* amorphous Al2O3 with 7.2 OH per nm², bis(cyclopentadienyl)dihydridomolybdenum adsorbed on a full inhibitor layer of aniline (bound by aniline + OH* → C6H6N* + H2O; 4.5 per nm²), less one molecule per cell,, 1.11 nm² cell: HSE06-D3(BJ)//r2SCAN+rVV10 (remark: not checked against measurements; one patch of a glass that a learned potential made; the slab has a lower form) molecular adsorption energy (negative if bound) -0.76 eV
* quartz (SiO₂) [P3₂21], iridium interstitial defect, q = +1, S = 1, approximate C2 symmetry: DD-PBE0 on HSE06 geometries net spin magnetization summed over all Ir sites 1.73 electrons, net spin magnetization summed over all O sites 0.27 electrons, net spin magnetization summed over all Si sites 0.00 electrons
* sixth transition state in the aqueous cleavage of the Si-N bond of Si(NH2)2(OH)-N(SiH3)2 (a cluster model of silicon nitride) by HF, 3 further explicit waters, etchant at 1 mol/L, associative path; at this point: Si-N breaks: ωB97M-V/SMD//B3LYP-D4 WBI of the Si–N bond to the leaving group 0.16, IAO partial charge of the central Si 1.82 e, leaving-nitrogen IAO charge -1.13 e
* a-In-Zn-O (In:Zn = 5:1) containing an H_i defect, 174-atom model no. 3, EF = E_CBM, chemical potential from ½H₂: r2SCAN (remark: a learned potential made the glass; the activation energy is too high, to judge by measurements; corrected for the glass's own relaxation) formation plus migration energy for long-range diffusion, from the lowest-energy site, charge state +1 -0.65 eV
* tin on gallium's site with extra fluorine near the interface of amorphous SiO₂ on amorphous InGaZnO₄, model 2, in the amorphous InGaZnO₄, 2.5 Å away from interface 1: HISS (remark: one site in one model; includes a wider rearrangement of the stack; its depth differs with its charge; the same calculation in HSE06 missed its lab check) (+2/0) charge transition level above the VBM of amorphous InGaZnO₄ 1.00 eV
* otherwise hydrogen-covered germanium (001)-(2×1) surface, reaction PH3(g) → PH2* + H* (dissociative adsorption; PH2 goes to the Ge atom and H to the Sn atom) at the two atoms of one dimer (bare Ge and bare Sn), A = 2.56 nm² per surface cell: HSE06-D3(BJ)//r2SCAN+rVV10 with a ωB97M-V cluster correction (remark: r2SCAN+rVV10 missed its lab check on barriers) barrier height referenced to the adsorbed state 1.36 eV, transition state energy with respect to the isolated reactants 0.34 eV, reverse barrier 1.80 eV
* clean TaC(100) surface, etch step HCl(g) → Cl (on 1 Ta) + H (on 1 C) (HCl breaking its H-Cl bond), surface area of 1.29 nm² per cell: r2SCAN+rVV10 (remark: not checked against measurements) ΔE from the separated reactants to the product -1.42 eV
* (100)-oriented orthorhombic Hf₀.₅Zr₀.₅O₂ on amorphous SiO₂, Zr atom (bonded to 6 O at 2.01 to 2.29 Å; 2.2 Å from the defect's centre; 3.7 Å into the orthorhombic Hf0.5Zr0.5O2 from the interface) at an O vacancy (charge +1; spin moment 1 μB; 3.0 Å into the orthorhombic Hf0.5Zr0.5O2 from the interface) in a stack: PBEsol ΔSCF on HSE06 geometries (remark: atoms' shifts narrowly missed their lab check; one small model of the interface; the alloy is an ordered stand-in; includes a move of the unpaired electrons, which photoemission may not show) final-state term of ΔEB(Zr 3d) relative to the mean EB inside defect-free orthorhombic Hf₀.₅Zr₀.₅O₂ -0.55 eV